With DFT-HSE06, we obtain for an aluminum substitutional next to an indium substitutional in elemental silicon (charge -1, spin 1/2, about C3v symmetry, nucleus: Si with 4 Si at 2.34 to 2.36 Å, 6.17 Å from the atom with the most spin, mean of 3 alike) a net spin on the atom (in its Voronoi cell) of 0.025 electrons, a net s spin on the atom (in its PAW sphere) of 0.002 electrons, a net p spin on the atom (in its PAW sphere) of 0.008 electrons and a net d spin on the atom (in its PAW sphere) of 0.002 electrons.